* Pt5ZnBi [P4/mmm]: r²SCAN bare Drude plasma energy 4.28 eV, lowest-energy plasmon 22.50 eV, negative of the ratio of the real to the imaginary part of the permittivity at 633 nm 0.31, solar energy absorption of an opaque layer 32 %, visible transmittance T_vis at a film thickness of 10 nm 14 %, spectral width of the hyperbolic regime 0.00 eV
* Ge2RhSc3Zn3 [P-62m]: r²SCAN bare Drude plasma energy 3.15 eV, lowest principal unscreened plasma frequency 3.05 eV, lowest-energy plasmon 14.99 eV, solar energy absorption of an opaque layer 48 %, visible transmittance T_vis at a film thickness of 10 nm 31 %, spectral width of the hyperbolic regime 0.00 eV
* AlHf2N [R-3m]: r²SCAN bare Drude plasma energy 4.49 eV, lowest-energy plasmon 16.06 eV, solar energy absorption of an opaque layer 45 %, visible transmittance T_vis at a film thickness of 10 nm 21 %, spectral width of the hyperbolic regime 0.00 eV, mean imaginary part of the interband dielectric function from 800 to 2500 nm 24
* Sc3TiC2S2 [P3m1]: r²SCAN bare Drude plasma energy 2.83 eV, lowest principal unscreened plasma frequency 0.79 eV, lowest-energy plasmon 0.94 eV, interband transition threshold 0.44 eV, transparency bandwidth above the plasmon resonance 0.07 eV, solar energy absorption of an opaque layer 62 %